Computed values

Formula	Symmetry	Case	Method	Remark	Result
In	Fm-3m	(311) surface, 10.1 Å film	GGA-PBE	doubtful	density of states within about 0.2 eV of the Fermi level 0.553 states/eV per atom
Ta2NbSi6	-	(001) film, ~13 Å slab cut parallel to {0001} of the hexagonal parent structure, with W occupying the outermost Ta sites	GGA-PBEsol	-	density of states within about 0.2 eV of the Fermi level 0.469 states/eV per atom
Au2AgSn (001) surface	Cmcm, no. 63	slab thickness = 9.8 Å	LDA	doubtful	density of states within about 0.2 eV of the Fermi level 0.353 states/eV per atom
hcp aluminum (10-10) surface	P63/mmc, no. 194	slab thickness = 7.4 Å	GGA-PBE	-	density of states within about 0.2 eV of the Fermi level 0.420 states/eV per atom
ZrTiN2	P-6m2, no. 187	-	vdW-DF-cx	-	density of states within about 0.2 eV of the Fermi level 0.271 states/eV per atom
W2MoSi6	-	(001) film, about 10 Å thick ({100} on the underlying tetragonal axes), with Nb for the outermost W	GGA-PBE	-	density of states within about 0.2 eV of the Fermi level 0.491 states/eV per atom
ScAu2In	-	(110) film, ca. 7 Å thick	r²SCAN	doubtful	density of states within about 0.2 eV of the Fermi level 0.594 states/eV per atom
Cu2Sb-type manganese aluminum germanide (100) surface	-	slab thickness = 7.7 Å	GGA-PBEsol	-	density of states within about 0.2 eV of the Fermi level 0.645 states/eV per atom; spin polarisation near the Fermi level -10.98 %; largest spin moment on one atom 2.591 μB
CoTi	Pm-3m	(110) surface, 6.2 Å film	GGA-PBEsol	doubtful	density of states within about 0.2 eV of the Fermi level 0.769 states/eV per atom
ScHf3	P63/mmc	(0001) surface, 7.6 Å film	revPBE	-	density of states within about 0.2 eV of the Fermi level 1.878 states/eV per atom
NiFe	-	(001) film, about 9 Å thick ({110} on the underlying cubic axes)	LDA	-	density of states within about 0.2 eV of the Fermi level 1.156 states/eV per atom; spin polarisation near the Fermi level -57.99 %; largest spin moment on one atom 2.879 μB
TaGe2	-	(0001) film, about 11 Å thick, with Si for the outermost Ge	GGA-PBE	-	density of states within about 0.2 eV of the Fermi level 0.645 states/eV per atom
ZrNb2CN2	Immm	(010) surface, 6.7 Å film	r²SCAN	doubtful: the k-mesh, or the interpolation on it, may be too coarse	density of states within about 0.2 eV of the Fermi level 0.330 states/eV per atom
lithium nickelate (LiNiO2)	I41/amd, no. 141	(001) slab, slab thickness = 4.2 Å	GGA-PBE	-	density of states within about 0.2 eV of the Fermi level 0.602 states/eV per atom
BaZrGe2	Pmn21	(100) surface, 5.8 Å film	GGA-PBEsol	-	density of states within about 0.2 eV of the Fermi level 0.484 states/eV per atom
Y2AlSi2	Immm	(100) surface, 10.2 Å film	GGA-PBE	-	density of states within about 0.2 eV of the Fermi level 0.637 states/eV per atom
zinc-blende gallium bismuthide (110) surface	F-43m, no. 216	slab thickness = 11.2 Å	GGA-PBEsol	doubtful	density of states within about 0.2 eV of the Fermi level 0.055 states/eV per atom
NbW2S6	Cm, no. 8	sheet, 2L	PBE+D3(BJ)	-	density of states within about 0.2 eV of the Fermi level 0.389 states/eV per atom
Ta3WMo2 (010) surface	Amm2, no. 38	slab thickness = 8.0 Å	r²SCAN	-	density of states within about 0.2 eV of the Fermi level 0.941 states/eV per atom
CoNi6	C2/m	-	LDA	-	density of states within about 0.2 eV of the Fermi level 1.369 states/eV per atom; spin polarisation near the Fermi level -75.21 %; largest spin moment on one atom 1.671 μB
VCrSe2 (10-10) surface	P-3m1, no. 164	slab thickness = 6.3 Å	vdW-DF-cx	not the ground state	density of states within about 0.2 eV of the Fermi level 0.804 states/eV per atom; spin polarisation near the Fermi level 17.95 %; largest spin moment on one atom 3.303 μB
FeB-type titanium monosilicide (100) surface	Pnma, no. 62	slab thickness = 16.3 Å	GGA-PBE	-	density of states within about 0.2 eV of the Fermi level 0.515 states/eV per atom
PdNi (100) surface	C2/m, no. 12	slab thickness = 8.5 Å	LDA	-	density of states within about 0.2 eV of the Fermi level 1.705 states/eV per atom; spin polarisation near the Fermi level -77.42 %; largest spin moment on one atom 0.836 μB
Mo3Al (010) surface	Immm, no. 71	slab thickness = 8.8 Å	revPBE	-	density of states within about 0.2 eV of the Fermi level 0.877 states/eV per atom
fcc cobalt (110) surface	-	slab thickness = 12.2 Å	r²SCAN	doubtful	density of states within about 0.2 eV of the Fermi level 2.397 states/eV per atom
Ti4CN3 (010) surface	C2/m, no. 12	slab thickness = 7.5 Å	rev-vdW-DF2	doubtful	density of states within about 0.2 eV of the Fermi level 0.412 states/eV per atom
Mn2FeSn (100) surface	Ama2, no. 40	slab thickness = 6.4 Å	GGA-PBE	doubtful	density of states within about 0.2 eV of the Fermi level 1.007 states/eV per atom
HfMoAs2	Imm2	-	r²SCAN	-	density of states within about 0.2 eV of the Fermi level 0.171 states/eV per atom; mean Fermi velocity 3.286 10⁵ m/s
PdTaNbSe6	Cm, no. 8	-	PBE+D3(BJ)	-	density of states within about 0.2 eV of the Fermi level 0.191 states/eV per atom
NbW (100) surface	Cmmm, no. 65	slab thickness = 9.6 Å	WC	-	density of states within about 0.2 eV of the Fermi level 1.249 states/eV per atom
4H-elemental silver (0001) surface	P63/mmc, no. 194	slab thickness = 7.1 Å	MS2	-	density of states within about 0.2 eV of the Fermi level 0.302 states/eV per atom
Pd2GeSi (100) surface	Pmn21, no. 31	slab thickness = 5.2 Å	GGA-PBEsol	-	density of states within about 0.2 eV of the Fermi level 0.388 states/eV per atom